monoclinic HfO2 (P21/c), C on O's site next to Lu on Hf's site, charge +2, spin 1/2, on the O site with 3 Hf at a mean 2.08 Å, about C1 symmetry, nucleus: O with 1 C at 1.41 Å and 3 Hf at 2.22 to 2.53 Å, 1.41 Å from the atom with the most spin by HSE06 => principal component of A(¹⁷O) with the smallest absolute value 3.50 MHz, intermediate-magnitude principal value of the ¹⁷O hyperfine tensor 6.31 MHz, largest-magnitude principal value of the ¹⁷O hyperfine tensor -38.0 MHz, core-polarization contribution to the ¹⁷O isotropic hyperfine coupling constant 10.3 MHz